r2SCAN predicts that Ca₂Ni₃RhSn₄ (space group No. 115) has an EFG tensor eigenvalue Vzz for Ca of 0.53 ×10²¹ V/m², an EFG asymmetry (Ca) of 0.50, an abs(CQ) for Ca of 0.525 MHz, a highest nuclear quadrupole resonance frequency of calcium of 0.109 MHz, an EFG tensor eigenvalue Vzz for Rh of -1.48 ×10²¹ V/m² and an EFG asymmetry (Rh) of 0.00.

r2SCAN gives Y₂RhPd₃Ge₄ (space group No. 115) a minimum Pd–Ge interatomic distance of 2.43 Å, a minimum Rh–Ge interatomic distance of 2.50 Å and a minimum Y–Ge interatomic distance of 3.15 Å.